Simulation summary

Sn2TeSSe2 (P2/m) by PBE+D3(BJ) -> E_f -0.3 eV atom⁻¹
ordered CdSe₀.₄Te₀.₆ (I4̄m2) by PBEsol+D3 (remark: doubtful: it includes the strain energy of another functional's geometry) -> E_f -0.4 eV atom⁻¹
ordered AlAs₀.₁₂₅P₀.₁₂₅Sb₀.₇₅ (Amm2) by PET-OMAD-S+D3(BJ) (machine-learned potential) -> E_f -0.1 eV atom⁻¹
W2Mo2S7Se (P3m1) by rev-vdW-DF2 -> E_f -0.9 eV atom⁻¹
GaAlO₃ (R3̄) by DFT-PBE -> E_f -2.4 eV atom⁻¹
ordered ScIn₀.₅Ga₀.₅O₃ (R3) by MACE-MPA-0 (machine-learned potential) -> E_f -2.7 eV atom⁻¹
Pb₄Si₄C₅Ge₃ (Pm) by MACE-MPA-0 (machine-learned potential) -> E_f 0.7 eV atom⁻¹
ordered RbBSe₂.₂₅S₀.₇₅ (P1) by PW91 (remark: doubtful: it includes the strain energy of another functional's geometry) -> E_f -0.6 eV atom⁻¹
CsSrI2Cl (Pm) by DFT-PBE -> E_f -2.0 eV atom⁻¹
BaSrTe2O6 (Pm) by DFT (r2SCAN) (remark: doubtful: it includes the strain energy of another functional's geometry) -> E_f -2.1 eV atom⁻¹
PbGeSi4C4Sn2 (Cm) by DFT-PBEsol -> E_f 0.4 eV atom⁻¹
In₆P₃SbAs₂ (P31m) by optB86b-vdW (remark: doubtful: it includes the strain energy of another functional's geometry) -> E_f -0.1 eV atom⁻¹